Compound & Symmetry & Case & Method & Remark & Surface formation energy [J/m²] \\
\hline
(100)-oriented orthorhombic O$_5$TiW surface & Pmn2$_1$, no. 31 & 3.8 Å film & WC & doubtful: it includes the strain energy of another functional's geometry & 0.53 \\